slab model of the monoclinic ZrO<sub>2</sub> (111) surface (P21/c, free-standing, 8 cation layers), clean slab with optimized in-plane lattice vectors, areas as cleaved | r2SCAN+rVV10 (remark: not checked against measurements) | γ<sub>surf</sub> (mean of both faces): 1.5 J/m^2 | energy measured from that of the bulk P21/c monoclinic structure: 294.9 meV per cation | absolute electrostatic potential energy difference between the vacuum regions on either side of the slab: 0.00 eV
a free-standing (010) film of 6 cation layers cut from monoclinic (P21/c) Hf0.5Zr0.5O2, Hf and Zr in alternate planes, at +3% biaxial strain, bare | r2SCAN+rVV10 (remark: not checked against measurements) | γ<sub>surf</sub> (mean of both faces, relative to the equally strained crystal): 2.0 J/m^2 | formation energy from unstrained monoclinic (P21/c) bulk: 636.4 meV per cation | energy of the equally strained parent crystal relative to the unstrained bulk monoclinic (P21/c) phase: 47.7 meV per cation | absolute electrostatic potential energy difference between the vacuum regions on either side of the slab: 0.08 eV
t-HfO<sub>2</sub> (001) slab in vacuum (P42/nmc, 6 cation layers), Miller indices referred to a 3.6 × 3.6 × 5.2 Å cell, under +3% biaxial strain, clean surfaces, symmetry-constrained | r2SCAN on r2SCAN+rVV10 geometries (remark: not checked against measurements; keeps its phase only while its symmetry is held) | γ<sub>surf</sub> (mean of both faces, relative to the equally strained crystal): 1.5 J/m^2 | formation energy from unstrained monoclinic (P21/c) bulk: 661.8 meV per cation | absolute electrostatic potential energy difference between the vacuum regions on either side of the slab: 0.00 eV